Calculated properties

| compound | space group | method | calculated E_g [eV] |
|---|---|---|---|
| CuAgMnSbS₄ | I4̄ | HSE06 | 0.0 |